Calculated properties

CaP2S6 (C2/c) by r²SCAN -> modulus of rigidity (G) 10.9 GPa, Young's modulus 28.7 GPa, transverse contraction ratio 0.31, ρ_calc 2.28 g/cm³, bulk modulus (K) 25.2 GPa, universal elastic anisotropy (A_U) 1.7
Rb3PrNd2S6 (C2/m) by r2SCAN+rVV10 -> average Bader volume per Rb atom 27.9 Å^3, average Bader volume per Pr atom 20.1 Å^3, average Bader volume per Nd atom 19.4 Å^3, average Bader volume per S atom 34.7 Å^3